Calculations on rhombohedral GaSnBiTe (R3m) with r²SCAN+rVV10 yield a R(450 nm) of 46 %, a R(550 nm) of 43 %, a R(633 nm) of 43 % and a R(650 nm) of 43 %.

Calculations on triclinic C<sub>7</sub>H<sub>11</sub>MnN<sub>5</sub>O<sub>7</sub> (P-1) with r²SCAN+SOC yield a magnetic anisotropy energy density of 0.0097 MJ/m³ and a MAE of 0.018 meV per magnetic atom.

Calculations on orthorhombic MnRh<sub>5</sub>B<sub>2</sub> (Immm) with r²SCAN yield a K<sub>0</sub> of 221 GPa.

Calculations on Ba4PaIr3O12 (R-3m) with r²SCAN yield a cell volume per atom of 14.7 Å³/atom.

Calculations on monoclinic N<sub>2</sub>S<sub>3</sub>O<sub>2</sub> (C2/c) with r²SCAN+rVV10 yield an effective hole mass along a direction 14° from the a axis of 1.0 m₀, a m<sub>h</sub>* (∥ b) of 2.5 m₀ and a hole effective mass at 14° from the normal to the ab plane of 2.8 m₀.

Calculations on orthorhombic PdPtZn (Cmmm) with r²SCAN yield an enthalpy of formation of -0.46 eV/atom.

Calculations on hexagonal Y<sub>6</sub>AuSb<sub>2</sub> (P-62m) with r²SCAN+rVV10 yield a minimum yttrium–gold bond distance d<sub>min</sub> of 2.93 angstrom and a minimum yttrium–antimony bond distance d<sub>min</sub> of 3.18 angstrom.

Calculations on tetragonal VCo<sub>2</sub>Rh (P4/mmm) with r²SCAN yield a ħω_p of 4.36 eV, a Fermi velocity v<sub>F</sub> (rms) of 3.91 ×10⁵ m/s, a figure of merit ρ<sub>0λ</sub> of 11.4 ×10⁻¹⁶ Ω m², a ħω_p,min of 4.12 eV, an ω<sub>p</sub>,max of 4.79 eV and a ρ<sub>0λ</sub> along the best axis of 8.75 ×10⁻¹⁶ Ω m².

Calculations on orthorhombic NbPt<sub>2</sub> (Immm) with r²SCAN yield a G of 114 GPa, a Young's modulus of 299 GPa, a Poisson ratio (ν) of 0.31, a crystal density of 16.9 g/cm³, a bulk modulus of 263 GPa and an A^U of 0.72.

Calculations on UO(P2O7) (C2/m) with r²SCAN+rVV10 yield a minimum phosphorus–oxygen bond distance d<sub>min</sub> of 1.47 angstrom and a minimum uranium–oxygen bond distance d<sub>min</sub> of 1.78 angstrom.

Calculations on Ba3YU2O9 (Cm) with r²SCAN+U yield a Ba 5p orbital occupancy per atom of 5.9, an occupied Ba 5p band center relative to the valence band maximum of -13.90 eV, an Y 4d orbital occupancy per atom of 1.2, an occupied Y 4d band center relative to the valence band maximum of -4.79 eV, a U 6d orbital occupancy per atom of 1.6 and an occupied U 6d band center relative to the valence band maximum of -5.33 eV.

Calculations on monoclinic Y<sub>4</sub>FeZn (C2/c) with r²SCAN yield a minimum yttrium–iron bond distance d<sub>min</sub> of 2.78 angstrom and a minimum yttrium–zinc bond distance d<sub>min</sub> of 3.04 angstrom.

With r²SCAN+rVV10, we obtain for Hf3Te4 (P63/m) a ρ × λ (worst axis) of 94.3 ×10⁻¹⁶ Ω m².

Calculations on KNaCuCl3 (Cmcm) with r²SCAN yield an energy separation between the two highest valence bands of 0.00 eV.

With r²SCAN+U, we obtain for trigonal HgFePuO<sub>6</sub> (P-31c) a minimum plutonium–oxygen bond distance d<sub>min</sub> of 2.00 angstrom, a minimum iron–oxygen bond distance d<sub>min</sub> of 2.02 angstrom and a minimum mercury–oxygen bond distance d<sub>min</sub> of 2.36 angstrom.

With r²SCAN+rVV10, we obtain for tetragonal CdZnSe<sub>2</sub> (I-42d) a Cd 4d orbital occupancy per atom of 10, an occupied Cd 4d band center relative to the valence band maximum of -7.96 eV, a Zn 3d orbital occupancy per atom of 10, an occupied Zn 3d band center relative to the valence band maximum of -6.32 eV, a Se 4p orbital occupancy per atom of 5.2 and an occupied Se 4p band center relative to the valence band maximum of -2.27 eV.

With r²SCAN, we obtain for V2Co3Ga2 (R-3m) a log-log slope of magnetic moment versus volume of 2.94 and a bulk modulus of 171 GPa.

Calculations on tetragonal Au<sub>2</sub>Ge<sub>2</sub>Bi (I4/mmm) with r²SCAN yield a ħω_p of 5.74 eV, a Fermi velocity v<sub>F</sub> (rms) of 8.19 ×10⁵ m/s, a figure of merit ρ<sub>0λ</sub> of 13.7 ×10⁻¹⁶ Ω m², a ħω_p,min of 3.85 eV, an ω<sub>p</sub>,max of 6.48 eV and a ρ<sub>0λ</sub> along the best axis of 11.2 ×10⁻¹⁶ Ω m².

Calculations on tetragonal Cd<sub>3</sub>GeO<sub>5</sub> (P4/nmm) with r²SCAN yield a calculated energy gap of 1.02 eV.

With r²SCAN, we obtain for hexagonal Nb<sub>2</sub>MnCo<sub>3</sub> (P6<sub>3</sub>/mmc) a log-log slope of magnetic moment versus volume of 2.85 and a bulk modulus of 157 GPa.

With HSE, we obtain for LaMoO4 (C2/c) a maximum magnitude of the atomic-sphere moment μ(Mo) of 0.47 Bohr magnetons.

Calculations on tetragonal Ag<sub>2</sub>CdSnS<sub>4</sub> (I-42m) with r²SCAN+rVV10 shifted to the HSE06 gap yield a long-wavelength refractive index of 2.53, an ion-clamped dielectric constant of 6.42, an index of refraction n for 589 nm light of 2.69, a long-wavelength Δn of 0.078, a birefringence Δn at 589 nm of 0.264 and a direct-transition absorption onset at α = 1 × 10⁴ cm⁻¹ of 1.33 eV.

With r²SCAN+rVV10, we obtain for tetragonal Li<sub>2</sub>BeI<sub>4</sub> (I-42m) a calculated smallest direct gap including spin–orbit coupling (SOC) of 4.42 eV.

Calculations on orthorhombic GeTaS<sub>3</sub> (Pnma) with r²SCAN+rVV10 yield an electronic DOS at the Fermi energy of 0.31 per eV per atom.